TiSn15O32 in Fmmm, (001) surface by DFT-r2SCAN -> surface formation energy 1.32 J m-2
Au1 La2 (012) in Pnma by DFT-r2SCAN -> surface formation energy 0.92 J m-2
In1 Te4 Y5 (105) in Immm by r2SCAN+rVV10 -> surface formation energy 0.63 J m-2
Al3 Si1 Sr1 (103) in I4mm by DFT-r2SCAN -> surface formation energy 0.69 J m-2
O7 Sb1 Sm3 (110) in Cmcm by DFT-r2SCAN -> surface formation energy 1.31 J m-2
Ba2 O3 Zn1 (100) in C2/c by r2SCAN+rVV10 -> surface formation energy 0.89 J m-2
Ag1 Al1 Cu1 In1 Te4 (101) in I-4 by r2SCAN+rVV10 -> surface formation energy 0.47 J m-2
Nb1 Pb7 Sn8 Te16 (20-1) in Cm by DFT-r2SCAN -> surface formation energy 0.23 J m-2
As1 Bi1 Se3 (11-20) in R3m by r2SCAN+rVV10 -> surface formation energy 0.44 J m-2
Mg1 O2 Zn1 (320) in Pna21 by DFT-r2SCAN -> surface formation energy 1.36 J m-2
In1 O6 Re1 Sr1 (10-12) in P-31c by DFT-r2SCAN -> surface formation energy 0.71 J m-2
spinel manganese dioxide (311) by DFT-r2SCAN (remark: may be polar) -> surface formation energy 1.43 J m-2
Cu4 La3 Si4 (112) in Immm by DFT-r2SCAN -> surface formation energy 1.25 J m-2
Cs1 K2 (10-12) in P63/mmc by r2SCAN+rVV10 -> surface formation energy 0.13 J m-2
Li6 Si1 (01-12) in R-3m by DFT-r2SCAN -> surface formation energy 0.60 J m-2
As3 P1 Sn2 Zn2 (20-1) in C2 by r2SCAN+rVV10 -> surface formation energy 0.84 J m-2
Cu2InAlSe3S in P1, (100) surface by DFT-r2SCAN -> surface formation energy 0.44 J m-2
SrTi2O5 in Pmmn, (001) surface by DFT-r2SCAN -> surface formation energy 0.83 J m-2
Ba1 Ga1 Pt1 (111) in P213 by DFT-r2SCAN -> surface formation energy 0.80 J m-2
Ag1 Al1 Cd2 S4 (001) in I-42m by DFT-r2SCAN -> surface formation energy 0.58 J m-2
As16 Be8 Sn7 Ta1 (112) in I-4 by DFT-r2SCAN -> surface formation energy 0.84 J m-2
Ba3 Bi1 O1 (210) in Pm-3m by r2SCAN+rVV10 (remark: perhaps lowered by a distortion) -> surface formation energy 0.52 J m-2
Mg4 O16 Ta1 Ti5 (210) in P1 by DFT-r2SCAN -> surface formation energy 1.41 J m-2
Ti8CN2 in C2/m, (001) surface by DFT-r2SCAN -> surface formation energy 1.92 J m-2
Y2AlGe in Amm2, (001) surface by DFT-r2SCAN -> surface formation energy 0.96 J m-2
NaCaYCdF8 in I-4m2, (110) surface by DFT-r2SCAN -> surface formation energy 0.62 J m-2
Ag4 Lu1 (121) in I4/m by DFT-r2SCAN -> surface formation energy 1.16 J m-2
K2 P4 Si1 Zn3 (001) in Ibam by DFT-r2SCAN (remark: may be polar) -> surface formation energy 0.88 J m-2
MgBeO2 in Pna21, (110) surface by DFT-r2SCAN -> surface formation energy 1.33 J m-2
Cs2 Pb1 Te3 (11-1) in C2/m by r2SCAN+rVV10 (remark: perhaps lowered by a distortion) -> surface formation energy 0.20 J m-2
Bi1 Na3 O4 (010) in P2/c by DFT-r2SCAN -> surface formation energy 0.71 J m-2
MgZr4N5 in I4/m, (100) surface by DFT (LDA) -> surface formation energy 2.35 J m-2